compound & space group & system & theory & remark & result \\
\hline
Li$_7$TaO$_6$ & R3 & - & HSE06 & - & calculated lowest direct band-gap energy E$_{dir}$ 5.946 eV \\
Ba$_2$SrPbTe$_4$ & P2/m & - & PET-MAD-S 1.6 (machine-learned potential) & without LO-TO splitting & highest Γ-point phonon frequency 131 cm^-1 \\
Ti4Pt4SiGe3 & P-43m & - & PET-OMAD-S (machine-learned potential) & - & arithmetic mean of the Voigt and Reuss shear moduli 61.26 GPa; modulus of elasticity (Hill average) 162.8 GPa; ω$_{max}$(Γ) of the simulation cell 342.3 cm^-1; ΔH$_{mix}$ relative to TiPtGe (F$\bar{4}$3m) and TiPtSi (F$\bar{4}$3m) -0.809 meV per atom; Poisson's ratio (Voigt–Reuss–Hill average) 0.329; polycrystalline longitudinal sound velocity 4.941 km s⁻¹ \\
B$_2$NP & P$\bar{4}$m2 & biaxial ε$_∥$ = +3%, (110) plane & r2SCAN & - & volume per atom 9.0 Å^3/atom \\